LiTl2FeF6 in Fm-3m, neutral F vacancy (V_F), calculated in a cell of 40 atoms
functional: DFT-PBEsol
net spin moment of the cell: 19 μB
largest spin moment on one atom: 3.936 μB

Pb4ZnCdSn2Te8 in I4/mmm
functional: rMS-RPBEl
remark: doubtful: it includes the strain energy of another functional's geometry
energy of mixing from Pb2CdSnTe4 and Pb2ZnSnTe4 in the P4/mmm structure: -1.508 meV/atom

CaPb2Br6, Te substituting for Br (next to 3 Pb) in a sheet, 1 in 18
functional: DFT-PBEsol
net spin moment of the cell: 1 μB
largest spin moment on one atom: 0.419 μB

PdAu2In (100) surface in I-4m2, film thickness 6.2 Å
functional: DFT-PBEsol
remark: doubtful
density of states within about 0.2 eV of the Fermi level: 0.437 states/eV per atom

Na2LiIrCl6 in R3, neutral Li vacancy, 40-atom cell
functional: DFT-HSE06
calculated widest gap near the Fermi level: 3.307 eV
calculated gap between filled and empty levels: 0.000 eV
net spin moment of the cell: 1 μB
largest spin moment on one atom: 0.207 μB

kappa-phase Zr9Mo4O3
functional: DFT-PBEsol
formation energy: -1.15 eV per atom

inverse Heusler Mn2CoGe (110) surface in F-43m, film thickness 4.0 Å
functional: MACE-MPA-0 (machine-learned potential)
surface energy: 1.57 J/m²

Sc4Ni2ZnGa in R-3m, substitutional Pt impurity at the Ni site (Pt_Ni), 1 out of 8
functional: DFT-PBEsol
substitution energy: -1.61 eV

HgZn2S2Te (100) surface in Imm2, film thickness 6.0 Å
functional: HISS+SOC
remark: doubtful: this k-mesh is coarse for a metal
electron affinity: 3.48 eV

CoNi2Pd4Sb in P4/mmm
functional: DFT-PBEsol
volume: 13.7 Å³ per atom

NiAs-type NbS, substitutional Cl impurity at the S site (Cl_S), 1 out of 18
functional: DFT-r2SCAN
lattice constant a: 3.308 Å
lattice constant c: 6.647 Å
mean distance from the doped site to its 6 nearest neighbours: 2.727 Å
change in volume per atom: 0.939 %

TaCo2Ga in Fm-3m
functional: DFT-PBEsol
density of states within about 0.2 eV of the Fermi level: 0.435 states/eV per atom
mean Fermi velocity: 2.854 10⁵ m/s
spin polarisation near the Fermi level: 9.86 %
largest spin moment on one atom: 0.994 μB